monoclinic Hf<sub>2</sub>ScRu<sub>4</sub>In (P2/m) by r²SCAN -> ρ 11.56 g cm⁻³, mean nearest-neighbour distance 2.733 Å, a-axis length 7.814 Å, lattice parameter b 4.553 Å, c-axis lattice parameter 7.890 Å, lattice parameter β (conventional cell) 109.6 °
Hf4Ta4Mn3Ru5 (P-43m) by r²SCAN -> ρ 13.93 g cm⁻³, mean nearest-neighbour distance 2.720 Å, a-axis length 6.310 Å, average nearest-neighbor distance around Mn (CN = 8) 2.725 Å, average nearest-neighbor distance around Ru (CN = 8) 2.737 Å
Nb2VGe6 (C222) by r²SCAN -> ρ 7.936 g cm⁻³, mean nearest-neighbour distance 2.622 Å, a-axis length 4.901 Å, lattice parameter b 8.565 Å, c-axis lattice parameter 6.705 Å, average nearest-neighbor distance around Nb (CN = 10) 2.777 Å
HfTi3Ga2Si4 (Cm) by r²SCAN -> ρ 6.169 g cm⁻³, mean nearest-neighbour distance 2.496 Å, a-axis length 8.268 Å, lattice parameter b 5.631 Å, c-axis lattice parameter 7.428 Å, lattice parameter β (conventional cell) 116.7 °
monoclinic Sc<sub>8</sub>Ir<sub>2</sub>CuAu<sub>3</sub>In<sub>2</sub> (Pm) by r²SCAN -> ρ 8.843 g cm⁻³, mean nearest-neighbour distance 2.778 Å, a-axis length 8.244 Å, lattice parameter b 4.763 Å, c-axis lattice parameter 8.254 Å, lattice parameter β (conventional cell) 109.4 °
orthorhombic V<sub>4</sub>Cu<sub>3</sub>Ni (Fmm2) by r²SCAN -> ρ 7.759 g cm⁻³, mean nearest-neighbour distance 2.447 Å, a-axis length 4.902 Å, lattice parameter b 8.448 Å, c-axis lattice parameter 9.367 Å, average nearest-neighbor distance around Ni (CN = 12) 2.578 Å
Li2Cu6ZrTiTe8 (F-43m) by r²SCAN -> ρ 5.590 g cm⁻³, mean nearest-neighbour distance 2.628 Å, a-axis length 12.27 Å, average nearest-neighbor distance around Ti (CN = 4) 2.603 Å, average nearest-neighbor distance around Zr (CN = 4) 2.694 Å
orthorhombic YbCoNiSi<sub>2</sub> (F222) by PBEsol -> ρ 8.120 g cm⁻³, mean nearest-neighbour distance 2.401 Å, average nearest-neighbor distance around Ni (CN = 4) 2.260 Å, average nearest-neighbor distance around Co (CN = 4) 2.260 Å